When the surface reaction MoO2I2(ads) + H(ads) → MoO2I(ads) + HI(ads) on Mo(111) is calculated with rev-vdW-DF2 (remark: this method missed its lab check; a bond is so stretched that an adsorbate may be little more than its pieces; no saddle, and the path may rise further; the top lies below the separated reactants or products), the barrier along the proposed path, relative to the separately adsorbed reactants is 2.14 eV.

We ran rev-vdW-DF2 on ZrCpCl3* + AlCl2* → ZrCpCl2* + AlCl3* on Al-terminated D0_23-ZrAl3(110) (remark: this method missed its lab check; no saddle was found on the path) and found that its barrier along the proposed path, relative to the separately adsorbed reactants is 0.09 eV.